Computed values

r²SCAN gives AgCu<sub>2</sub>AsS<sub>4</sub> (Pmn2<sub>1</sub>) a m*<sub>DOS</sub>,e of 0.14 m₀, a m*<sub>DOS</sub>,h of 1.87 m₀, a closest approach in energy of the next band to the lowest conduction band in the vicinity of the CBM of 0.35 eV, a m*<sub>e</sub> along the lightest axis of 0.14 m₀, a m*<sub>e</sub> along the heaviest axis of 0.17 m₀ and an energy of the lowest opposite-spin conduction state above the conduction band minimum of 0.00 eV.
r²SCAN gives MnFeCo<sub>6</sub> intermetallic (Amm2) a magnetization M of 2.21 μB per atom.
r2SCAN+U gives Fe<sub>2</sub>BP<sub>3</sub>O<sub>12</sub> (P6<sub>3</sub>/m) a modulus of elasticity in shear of 47 GPa and a modulus of elasticity of 117 GPa.
an optimally tuned hybrid (PBE-based) gives Ba<sub>2</sub>SrTeO<sub>6</sub> (R-3) a tuned amount of Fock exchange in the short range of 25.4 % and a WF spread Ω for the orbital used to tune the hybrid of 1.77 Å².